crystal; symmetry; case; method; remark; result
Li2MgSi2O6; #148; at 12 GPa; revPBE; -; harmonic mean of the directional hole effective masses 2.079 m₀
Ag6SiMoO8; #146; -; PBEsol+U; doubtful: it relaxed to a cell whose proportions differ from the given one's by over 8%; harmonic mean of the directional hole effective masses 3.511 m₀
α-quartz SiO2; P3221; -; PBEsol+D3(BJ); doubtful; harmonic mean of the directional hole effective masses 3.149 m₀
AlInN2; R-3m; -; WC; doubtful; harmonic mean of the directional hole effective masses 0.702 m₀
CaSnMoO6; #149; -; DFT-PBEsol; doubtful; harmonic mean of the directional hole effective masses 4.050 m₀
Mg4ZnCdO6; #6; -; DFT (r2SCAN); doubtful; harmonic mean of the directional hole effective masses 1.641 m₀
W3MoO12; #75; -; DFT (r2SCAN); doubtful; harmonic mean of the directional hole effective masses 1.771 m₀
tetragonal perovskite lead titanium oxide; -; [110] axis strained uniaxially by -1.6%; DFT (r2SCAN); -; "harmonic mean of the directional hole effective masses 0.528 m₀; energy relative to the unstrained structure 1.251 meV atom⁻¹; uniaxial normal stress (compression negative) -2.312 GPa"
BaSrVSnO6; #156; -; PBE+U; doubtful; harmonic mean of the directional hole effective masses 2.580 m₀
SnGeSi4N8; #6; (001)-plane biaxial strain: -3%; DFT-PBEsol; doubtful; harmonic mean of the directional hole effective masses 4.736 m₀
ZrCoBi; #216; (110)-plane biaxial strain: +3%; DFT-PBE; -; "harmonic mean of the directional hole effective masses 0.380 m₀; energy relative to the unstrained structure 21.83 meV atom⁻¹; avg. in-plane stress (+ = tension) 5.590 GPa"
Ca3SiS; #156; -; DFT (r2SCAN); doubtful; harmonic mean of the directional hole effective masses 0.817 m₀
HgZnS2; #3; [001] axis strained uniaxially by +1.2%; DFT-PBE; -; harmonic mean of the directional hole effective masses 0.813 m₀
Sn4S2SeTe; Pm; -; rev-vdW-DF2; -; harmonic mean of the directional hole effective masses 0.629 m₀
ZnSiPAs; #24; -; DFT-PBE; -; harmonic mean of the directional hole effective masses 0.211 m₀
Cd2Zn3S3Se2; #160; (0001)-plane biaxial strain: +1.6%; DFT (LDA); -; "harmonic mean of the directional hole effective masses 0.282 m₀; energy relative to the unstrained structure 4.008 meV atom⁻¹; avg. in-plane stress (+ = tension) 1.934 GPa"